Calculated properties

Calculations on the point defect Agᵢ in triclinic La₂W₂O₉ with r²SCAN, against HSE06's band edges yield a defect's donor level, below the conduction-band bottom of 0.20 eV, a defect's deepest level, from the nearer band edge of 1.70 eV and a defect's acceptor level, above the valence-band top of 4.43 eV. Calculations on interstitial Cu in Ca4Bi2O in I4/mmm with r²SCAN+rVV10, against HSE06's band edges yield a defect's donor level, below the conduction-band bottom of 0.05 eV, a defect's acceptor level, above the valence-band top of 1.38 eV and a defect's deepest level, from the nearer band edge of 0.05 eV. With r²SCAN, against HSE06's band edges, we obtain for the point defect Zn_In in indium monosulfide in Pnnm a defect's donor level, below the conduction-band bottom of 1.58 eV, a defect's acceptor level, above the valence-band top of 0.62 eV and a defect's deepest level, from the nearer band edge of 0.62 eV. Calculations on the point defect Mgᵢ in Ca₅Zr₃F₂₂ in P2₁2₁2 with r²SCAN, against HSE06's band edges yield a defect's donor level, below the conduction-band bottom of 0.21 eV and a defect's deepest level, from the nearer band edge of 1.02 eV. With r²SCAN, against HSE06's band edges, we obtain for B on Si's site in pyrochlore Sc2Si2O7 in Fd-3m a defect's donor level, below the conduction-band bottom of 4.19 eV, a defect's deepest level, from the nearer band edge of 1.49 eV, a defect's acceptor level, above the valence-band top of 1.49 eV, a defect's classical barrier to capture of 2.08 eV and a peak energy of the acceptor's emission of 3.10 eV. Calculations on the point defect Cu_Al in Al₂HfO₅ in Cmcm with r²SCAN, against HSE06's band edges yield a defect's donor level, below the conduction-band bottom of 5.33 eV, a defect's acceptor level, above the valence-band top of 2.02 eV and a defect's deepest level, from the nearer band edge of 2.81 eV. Calculations on the point defect Ge_Te in wurtzite cadmium telluride in P6₃mc with r²SCAN+rVV10, against HSE06's band edges yield a defect's donor level, below the conduction-band bottom of 1.40 eV, a defect's acceptor level, above the valence-band top of 0.71 eV and a defect's deepest level, from the nearer band edge of 0.71 eV. Calculations on the point defect Hᵢ in Cu₂Nb₈O₂₁ in C2/m with r²SCAN, against HSE06's band edges yield a defect's donor level, below the conduction-band bottom of 0.23 eV, a defect's deepest level, from the nearer band edge of 0.23 eV, a defect's acceptor level, above the valence-band top of 2.02 eV and a formation energy of interstitial H⁺ at the valence-band top of -0.39 eV. Calculations on the point defect Feᵢ in bismuth(III) sulfide in Pnma with r²SCAN+rVV10, against HSE06's band edges yield a defect's donor level, below the conduction-band bottom of 0.13 eV, a defect's acceptor level, above the valence-band top of 1.88 eV and a defect's deepest level, from the nearer band edge of 0.86 eV. Calculations on the point defect Cu_Ti in HfTi₃O₈ in P2/c with r²SCAN, against HSE06's band edges yield a defect's donor level, below the conduction-band bottom of 3.80 eV, a defect's acceptor level, above the valence-band top of 0.99 eV and a defect's deepest level, from the nearer band edge of 2.10 eV. Calculations on Mn on Sn's site in alpha-PbO2-type SnO2 in Pbcn with r²SCAN, against HSE06's band edges yield a defect's donor level, below the conduction-band bottom of 2.16 eV and a depth of Mn's deepest level of 0.97 eV. Calculations on interstitial Mg in As4S5 in P21/m with r²SCAN+rVV10, against HSE06's band edges yield a defect's donor level, below the conduction-band bottom of 0.92 eV and a defect's deepest level, from the nearer band edge of 0.99 eV. Calculations on the point defect Ni_Ga in calcium gallate in P2₁/c with r²SCAN, against HSE06's band edges yield a defect's donor level, below the conduction-band bottom of 3.67 eV, a defect's acceptor level, above the valence-band top of 2.97 eV and a defect's deepest level, from the nearer band edge of 1.91 eV. With r²SCAN+rVV10, against HSE06's band edges, we obtain for the point defect Ptᵢ in ZnInAsSe in R3m a defect's donor level, below the conduction-band bottom of 0.76 eV and a defect's deepest level, from the nearer band edge of 0.26 eV. Calculations on the point defect Mo_Ta in M'-type yttrium tantalate with r²SCAN, against HSE06's band edges yield a defect's donor level, below the conduction-band bottom of 2.49 eV, a defect's acceptor level, above the valence-band top of 4.09 eV and a defect's deepest level, from the nearer band edge of 2.49 eV. Calculations on the point defect N_S in Cd₂ZnS₃ in Imm2 with r²SCAN, against HSE06's band edges yield a defect's donor level, below the conduction-band bottom of 2.10 eV, a defect's acceptor level, above the valence-band top of 0.62 eV and a defect's deepest level, from the nearer band edge of 0.62 eV. Calculations on the point defect Nᵢ in chalcopyrite BeSnP₂ with r²SCAN, against HSE06's band edges yield a defect's donor level, below the conduction-band bottom of 0.40 eV, a defect's acceptor level, above the valence-band top of 1.24 eV and a defect's deepest level, from the nearer band edge of 0.40 eV. Calculations on the point defect Co_Si in Cd₂SnSiAs₄ in I4̄ with r²SCAN+rVV10, against HSE06's band edges yield a defect's donor level, below the conduction-band bottom of 0.67 eV, a defect's acceptor level, above the valence-band top of 0.49 eV and a defect's deepest level, from the nearer band edge of 0.42 eV. With r²SCAN, against HSE06's band edges, we obtain for interstitial Cl in Y3Si6N11 in P4bm a defect's donor level, below the conduction-band bottom of 3.53 eV, a defect's acceptor level, above the valence-band top of 0.96 eV and a defect's deepest level, from the nearer band edge of 0.96 eV. With a hydrogen-like model (on r²SCAN's band mass), we obtain for the point defect Gaᵢ in CuInSnSe₄ in I4̄ (remark: a hydrogen-like estimate) a defect's donor level, below the conduction-band bottom of 0.01 eV. Calculations on interstitial Cu in MgZnSn2As4 in I-4 with a hydrogen-like model (on r²SCAN+rVV10's band mass) (remark: a hydrogen-like estimate) yield a defect's donor level, below the conduction-band bottom of 0.01 eV and a defect's deepest level, from the nearer band edge of 0.01 eV. With r²SCAN, against HSE06's band edges, we obtain for the point defect Ga_Zr in PbZrS₃ in Pnma (remark: relaxed again to a volume 10% larger than its try's) a defect's donor level, below the conduction-band bottom of 1.35 eV, a defect's deepest level, from the nearer band edge of 0.67 eV and a Ga's acceptor level above the valence-band top of 0.67 eV. Calculations on the point defect Znᵢ in AgCd₂AlTe₄ in I4̄2m with r²SCAN+rVV10, against HSE06's band edges yield a defect's donor level, below the conduction-band bottom of 0.80 eV and a defect's deepest level, from the nearer band edge of 0.80 eV. With r²SCAN, against HSE06's band edges, we obtain for the point defect Ag_Zn in ZnH₂C₄O₄ in C2/c a defect's donor level, below the conduction-band bottom of 3.89 eV, a defect's acceptor level, above the valence-band top of 2.58 eV, a defect's deepest level, from the nearer band edge of 2.11 eV, a peak of the defect's emission of 1.87 eV and a defect's classical barrier to capture of 1.24 eV.